DFT results

* an isolated pair of neutral He and Mo atoms, lowest electronic state found: scalar-relativistic r2SCAN energy of the next electron configuration found above the lowest (0.07 Å apart) 0.29 eV, energy of the next electron configuration found above the lowest (0.1 Å apart) 0.49 eV, energy of the next electron configuration found above the lowest (0.125 Å apart) 0.56 eV, energy of the next electron configuration found above the lowest (0.15 Å apart) 0.58 eV, energy of the next electron configuration found above the lowest (0.2 Å apart) 0.63 eV, energy of the next electron configuration found above the lowest (0.25 Å apart) 0.60 eV
* neutral Zn atom interacting with a neutral Se atom in vacuum, lowest-energy electronic state found: scalar-relativistic r2SCAN energy of the next electron configuration found above the lowest (0.45 Å apart) 0.28 eV, energy of the next electron configuration found above the lowest (0.5 Å apart) 0.34 eV, energy of the next electron configuration found above the lowest (0.6 Å apart) 0.73 eV, energy of the next electron configuration found above the lowest (2 Å apart) 0.74 eV, energy of the next electron configuration found above the lowest (2.2 Å apart) 0.23 eV
* neutral Ni atom interacting with a neutral Re atom in vacuum, lowest-energy electronic state found: scalar-relativistic r2SCAN energy of the next electron configuration found above the lowest (0.35 Å apart) 0.83 eV, energy of the next electron configuration found above the lowest (0.4 Å apart) 0.49 eV, energy of the next electron configuration found above the lowest (0.45 Å apart) 0.11 eV, energy of the next electron configuration found above the lowest (0.5 Å apart) 0.49 eV, energy of the next electron configuration found above the lowest (0.7 Å apart) 0.52 eV, energy of the next electron configuration found above the lowest (0.8 Å apart) 0.48 eV
* neutral Sc atom interacting with a neutral Ag atom in vacuum, lowest-energy electronic state found: scalar-relativistic r2SCAN energy of the next electron configuration found above the lowest (2.2 Å apart) 0.18 eV, energy of the next electron configuration found above the lowest (2.4 Å apart) 0.19 eV
* neutral Al atom interacting with a neutral Cr atom in vacuum, lowest-energy electronic state found: scalar-relativistic r2SCAN energy of the next electron configuration found above the lowest (1 Å apart) 0.46 eV, energy of the next electron configuration found above the lowest (1.1 Å apart) 0.90 eV, energy of the next electron configuration found above the lowest (1.4 Å apart) 0.69 eV, energy of the next electron configuration found above the lowest (1.5 Å apart) 0.36 eV, energy of the next electron configuration found above the lowest (1.6 Å apart) 0.03 eV, energy of the next electron configuration found above the lowest (1.8 Å apart) 0.54 eV
* neutral Be atom interacting with a neutral Mg atom in vacuum, lowest-energy electronic state found: scalar-relativistic r2SCAN energy of the next electron configuration found above the lowest (0.3 Å apart) 0.40 eV, energy of the next electron configuration found above the lowest (0.35 Å apart) 0.85 eV, energy of the next electron configuration found above the lowest (0.4 Å apart) 0.75 eV, energy of the next electron configuration found above the lowest (0.45 Å apart) 0.53 eV, energy of the next electron configuration found above the lowest (0.5 Å apart) 0.29 eV, energy of the next electron configuration found above the lowest (0.6 Å apart) 0.23 eV
* neutral H atom interacting with a neutral K atom in vacuum, lowest-energy electronic state found: scalar-relativistic r2SCAN energy of the next electron configuration found above the lowest (0.1 Å apart) 0.85 eV, energy of the next electron configuration found above the lowest (0.125 Å apart) 0.63 eV, energy of the next electron configuration found above the lowest (0.15 Å apart) 0.39 eV, energy of the next electron configuration found above the lowest (0.2 Å apart) 0.03 eV, energy of the next electron configuration found above the lowest (0.25 Å apart) 0.05 eV, energy of the next electron configuration found above the lowest (0.3 Å apart) 0.11 eV
* neutral In atom interacting with a neutral Ta atom in vacuum, lowest-energy electronic state found: scalar-relativistic r2SCAN energy of the next electron configuration found above the lowest (0.9 Å apart) 0.08 eV, energy of the next electron configuration found above the lowest (1 Å apart) 0.13 eV, energy of the next electron configuration found above the lowest (1.1 Å apart) 0.40 eV, energy of the next electron configuration found above the lowest (1.2 Å apart) 0.04 eV, energy of the next electron configuration found above the lowest (1.3 Å apart) 0.58 eV, energy of the next electron configuration found above the lowest (1.4 Å apart) 0.71 eV